| compound | space group | case | lab value | theory | result |
|---|---|---|---|---|---|
| 3C-SiC | F-43m | -3% uniaxial strain along [001] | unstrained SiC (3C, F-43m): hole mass 0.45 m_e | GGA-PBEsol | hole conductivity effective mass (directional harmonic mean) 0.489 m₀; strain energy per atom 9.364 meV atom⁻¹; uniaxial tensile stress (negative in compression) -8.941 GPa |
| C15 RbBi₂ | - | - | - | GGA-PBEsol | atomic volume 35.6 Å³ per atom |
| RbN3 | R-3m | - | - | SevenNet-l3i5+D3(BJ) (machine-learned potential) | atomic volume 23.0 Å³ per atom |
| γ-MoC | P-6m2 | at 5 GPa | - | PET-OMAD-S (machine-learned potential) | Hill-averaged shear modulus G_H 221.3 GPa; VRH Young's modulus 547.0 GPa; elastic constant C11 590.0 GPa; elastic constant C12 183.2 GPa; elastic constant C13 197.3 GPa; elastic constant C33 799.4 GPa |